Computed values

intermetallic Zr₄NiAl₃ (#38), no spin | r²SCAN | formation energy: -0.47 eV per atom
cesium nickel palladium fluoride (Cs₂NiPdF₆) (#225) | r2SCAN+U | largest atomic moment: 1.71 μB | magnetisation: 0.00 T
intermetallic GdPtPb (#189) | r²SCAN | volume: 23.1 Å³ per atom
cesium magnesium fluoride (CsMgF₃) (#221) | r²SCAN | formation energy: -3.46 eV per atom